Mg₄MoO₁₀Te in Amm2
functional: GAM
calculated band gap E_g: 1.90 eV

BrH₃S in R3m, +3% [11̄00] uniaxial strain
functional: DD-r²SCANH
calculated band gap E_g: 6.78 eV

AlB3P2As2 in Cmm2
functional: HSE06 hybrid DFT
calculated band gap E_g: 1.19 eV

TaCr2 in Fd-3m, +2% uniaxial strain along [111]
functional: MN12-SX
calculated band gap E_g: 0.00 eV

Mg3Cd3Pt4Au2 in I4/mmm
functional: HSE06 hybrid DFT
calculated band gap E_g: 0.00 eV

Cd₅PbS₆ in R3
functional: DFT-LDA
calculated band gap E_g: 0.82 eV

CaI₃Tl in P2₁/m
functional: HSE06 hybrid DFT
calculated band gap E_g: 3.92 eV

BeCd₃Se₄ in I4̄2m
functional: vdW-DF3-opt1
calculated band gap E_g: 0.95 eV

CsIr₃Rb₂S₆ in Cm, +1% (001) biaxial strain
functional: mBJ
calculated band gap E_g: 1.96 eV

diamond (C), shear strain of +3% between the [110] and [001] directions
functional: TASK
calculated band gap E_g: 4.20 eV
experiment: unstrained C (diamond, Fd-3m): band gap = 5.4 eV (300 K)

Fe2Zn2OSe3 in C222
functional: DFT (PBEsol)
calculated band gap E_g: 0.00 eV

Al₈CoFeHf₂ in I4/mmm
functional: HSE06 hybrid DFT
calculated band gap E_g: 0.00 eV